DFT results

* tetragonal MoIr5Al4 (P4/mmm), neutral Ir monovacancy (site 3 of 3), relative to the pure elements, supercell of 40 atoms: HSE06 (remark: doubtful: it includes the strain energy of another functional's geometry) E_form 1.95 eV
* tetragonal LaRhSn5 (P4/mmm), neutral Sn monovacancy (12-fold site), relative to the pure elements, supercell of 28 atoms: PET-MAD-S 1.6 (machine-learned potential) E_form 0.04 eV
* tetragonal MoCr4 (I4/m), neutral Cr monovacancy, Mo-rich case, periodic cell with 25 atoms: LDA (remark: doubtful: it includes the strain energy of another functional's geometry) E_form 3.09 eV
* monoclinic Hg3Zn3SeTe5 (Pm), neutral Hg monovacancy (site 2 of 3), relative to the pure elements, supercell of 24 atoms: vdW-DF2 E_form 0.91 eV
* Fe4PdNi5 (Pmmm), neutral Ni vacancy (site 2 of 3), 40-atom cell, from the pure elements: PET-OMat-S (machine-learned potential) E_form 1.88 eV
* tetragonal Y2AgCu4Ga3 (P-4m2), neutral Ga monovacancy (5-fold site), relative to the pure elements, supercell of 30 atoms: PBEsol E_form 1.31 eV
* monoclinic Mg5MnS6 (C2/m), neutral Mg monovacancy (site 2 of 3), relative to the pure elements, supercell of 36 atoms: LDA (remark: doubtful: it includes the strain energy of another functional's geometry) E_form 3.38 eV
* CsRu2As2 (I4/mmm), neutral Ru interstitial, 25-atom cell, from the pure elements: HSE06 (remark: doubtful: it includes the strain energy of another functional's geometry) E_form 2.73 eV
* rhombohedral BaLa2RuO6 (R-3), neutral La monovacancy, relative to the pure elements, supercell of 40 atoms: MACE-MPA-0 (machine-learned potential) E_form 5.06 eV
* Cd4Hg2SeTe5 (P3m1), neutral Te vacancy (site 1 of 5), 36-atom cell, from the pure elements: r2SCAN E_form 1.37 eV
* rhombohedral InGaSSe (R3m), neutral In monovacancy (next to 1 Ga and 3 S), relative to the pure elements, supercell of 32 atoms: GAM (remark: doubtful: it includes the strain energy of another functional's geometry) E_form 2.38 eV
* orthorhombic ordered AlP0.625Sb0.375 (Amm2), neutral P self-interstitial, relative to the pure elements, supercell of 32 atoms: PET-OMat-S (machine-learned potential) E_form 2.02 eV
* orthorhombic Pt3NiCuAl7 (Amm2), neutral Pt monovacancy (next to 7 Al and 1 Ni), relative to the pure elements, supercell of 24 atoms: PBEsol E_form 3.45 eV
* trigonal Hf2NbMn8Al (P3m1), neutral Al antisite on the Hf site (next to 3 Al, 12 Mn and 1 Nb), relative to the pure elements, supercell of 36 atoms: r2SCAN (remark: doubtful) E_form -0.99 eV
* triclinic TaNbV2O10 (P1), neutral vanadium monovacancy (5-fold site), relative to the pure elements, supercell of 28 atoms: r²SCAN+D3(BJ) (remark: doubtful: it includes the strain energy of another functional's geometry) E_form 12.23 eV
* C14 Be2W (P63/mmc), neutral Be vacancy (site 2 of 2), 36-atom cell, W-rich: rSCAN (remark: doubtful: it includes the strain energy of another functional's geometry) E_form 2.47 eV
* CaZnSbH (P3m1), neutral Sb vacancy, 36-atom cell, from the pure elements: r2SCAN (remark: doubtful) E_form 2.84 eV
* CsRbAg2HfSe4 (P2), neutral Hf vacancy, 36-atom cell, from the pure elements: PBEsol E_form 6.41 eV
* tetragonal Ca2RhPt3Sn4 (P-4m2), neutral Pt monovacancy (4-fold site), relative to the pure elements, supercell of 30 atoms: r2SCAN E_form 1.34 eV
* orthorhombic Sc2ZrCoCu2Al3 (Amm2), neutral Sc monovacancy, relative to the pure elements, supercell of 36 atoms: r²SCAN+rVV10 (remark: doubtful: it includes the strain energy of another functional's geometry) E_form 3.76 eV
* trigonal BaRhO6I (P312), neutral Rh self-interstitial, relative to the pure elements, supercell of 27 atoms: HSE06 (remark: doubtful: it includes the strain energy of another functional's geometry) E_form 3.42 eV
* monoclinic Zr4CO (P2/m), neutral C self-interstitial, relative to the pure elements, supercell of 24 atoms: PET-OMAD-S (machine-learned potential) E_form -1.67 eV
* orthorhombic Ir5Rh3 (Cmmm), neutral Ir monovacancy (site 3 of 3), Ir-rich case, periodic cell with 32 atoms: HSE06 (remark: doubtful: it includes the strain energy of another functional's geometry) E_form 1.93 eV
* HgZn3STe3 (P3m1), neutral Zn vacancy (next to 4 Te), 32-atom cell, from the pure elements: MACE-MPA-0 (machine-learned potential) E_form 1.51 eV
* monoclinic Si6CGe5 (Pm), neutral Ge monovacancy (site 5 of 5), relative to the pure elements, supercell of 24 atoms: PBEsol E_form 2.18 eV
* tetragonal LiPdH (P4/mmm), neutral O interstitial, relative to the pure elements, supercell of 48 atoms: LDA (remark: doubtful: it includes the strain energy of another functional's geometry) E_form -2.72 eV
* monoclinic Ta2NbW4 (Cm), neutral W antisite on the Ta site (14-fold site), relative to the pure elements, supercell of 28 atoms: PET-OMAD-S (machine-learned potential) E_form -0.11 eV
* monoclinic YSc2InN4 (P2/m), neutral N monovacancy (next to 2 In, 3 Sc and 1 Y), relative to the pure elements, supercell of 32 atoms: rev-vdW-DF2 (remark: doubtful: it includes the strain energy of another functional's geometry) E_form 2.57 eV
* hexagonal CsLaTe2 (P6_3/mmc), neutral Cs monovacancy, relative to the pure elements, supercell of 32 atoms: r²SCAN+D4 E_form 3.49 eV
* trigonal YPt2Al3 (P-3m1), neutral Pt monovacancy, relative to the pure elements, supercell of 54 atoms: BEEF-vdW (remark: doubtful: it includes the strain energy of another functional's geometry) E_form 2.41 eV
* rhombohedral Cd5Sn3Se8 (R-3m), neutral Sn monovacancy, relative to the pure elements, supercell of 32 atoms: GAM (remark: doubtful: it includes the strain energy of another functional's geometry) E_form 0.06 eV
* tetragonal ScPt2Zn (P4/mmm), neutral Zn antisite on the Pt site, relative to the pure elements, supercell of 32 atoms: LDA (remark: doubtful: it includes the strain energy of another functional's geometry) E_form 1.50 eV